{"formula": "Lu3CuO6", "sg": "No. 2", "xc": "r2SCAN+U", "phonon mean free path at 50% cumulative lattice thermal conductivity at 300 K (BTE, r2SCAN+U) [nm]": 102.3, "r2SCAN+U BTE mean phonon thermal conductivity at 300 K neglecting phonon-isotope scattering [W m-1 K-1]": 7.67, "relative weight of four-phonon processes in the scattering of heat-conducting phonons at 300 K (r2SCAN+U Boltzmann transport) [%]": 6.0, "Δκ_lat/κ_lat on full isotopic enrichment of every element (r2SCAN+U, 300 K) [%]": 0.11}
{"formula": "LiCa2Al3", "sg": "R-3m", "xc": "phonons alone in r2SCAN, at 300 K", "electronic mean free path ℓ at T = 300 K calculated with r²SCAN [nm]": 6.6}
{"formula": "MnP-type palladium monosilicide", "xc": "G₀W₀@r2SCAN", "G0W0 quasiparticle lifetime of electrons 2 eV above the Fermi level [fs]": 9.6, "λ_IMFP of electrons at an energy of 2 eV (G0W0) [nm]": 7.1, "λ_IMFP of electrons at an energy of 5 eV (G0W0) [nm]": 1.8, "inelastic lifetime τ of 2 eV holes in the G0W0 approximation [fs]": 14.8, "G0W0 hole inelastic mean free path at 2 eV [nm]": 7.5}
{"formula": "Cu2HgSiS4", "sg": "Pmn21", "case": "temperature: 600, bands: hse06, doping: 19", "xc": "r2SCAN's bands fitted to HSE06's (with spin-orbit coupling)", "band gap (+) or band overlap (−) of the band structure used, in HSE06 with SOC [eV]": 1.64}
{"formula": "LuBi3O6", "sg": "R-3", "xc": "r²SCAN", "average volume per atom [Å3/atom]": 16}
{"formula": "TiNiSi-type LaPdSn", "xc": "GGA-PBEsol", "bulk modulus [GPa]": 87}
{"formula": "LuBiS3", "sg": "No. 161", "xc": "HSE", "average volume per atom [Å3/atom]": 26}
{"formula": "MoSi2-type Ti2Zn", "xc": "r²SCAN", "G [GPa]": 60, "E-modulus [GPa]": 154}
{"formula": "Ni11NbO8(BO3)4", "sg": "No. 6", "xc": "r2SCAN+U", "average volume per atom [Å3/atom]": 9}
{"formula": "LaPdIn2", "sg": "No. 63", "xc": "r²SCAN", "total magnetic moment per atom [Bohr magnetons per atom]": 0.0}
{"formula": "Sc3Fe", "sg": "No. 63", "xc": "r²SCAN", "calculated energy gap [eV]": 0.0}
{"formula": "Y2Pt8B", "sg": "No. 38", "xc": "r2SCAN, harmonic", "r²SCAN maximum phonon frequency ω_max [cm⁻¹]": 647, "lowest r2SCAN vibrational frequency among modes that double the unit cell (negative for an imaginary mode) [cm⁻¹]": 24, "ratio of upper to lower edge energy of the lowest-energy phonon gap with the r2SCAN meta-GGA (taken as 1 if gapless)": 2.12, "RMS displacement of Pt along one axis at 0 K (r2SCAN) [Å]": 0.03115, "platinum mean force constant ⟨F⟩ calculated with r2SCAN [N/m]": 202, "RMS displacement of Pt along one axis at 298 K (r2SCAN) [Å]": 0.081}
{"formula": "aluminum arsenite (AlAsO3)", "sg": "No. 62", "xc": "PBE0", "calculated lowest direct bandgap [eV]": 5.75, "crystallographic density Dx [g/cc]": 5.08, "ΔE vs. competing phases [meV atom⁻¹]": 275}
{"formula": "Mg2Zn3SeS4", "sg": "No. 119", "xc": "r2SCAN+rVV10", "formation enthalpy [eV/atom]": -1.2}
{"formula": "CoPd5", "sg": "No. 65", "case": "(0 1 0) facet", "xc": "r²SCAN", "surface energy γ [J/m^2]": 1.6}
{"formula": "BaAgGe", "sg": "No. 44", "xc": "isotropic Eliashberg theory in r2SCAN", "Tc from the isotropic Eliashberg equations using r2SCAN with any SOC correction applied [K]": 0.0}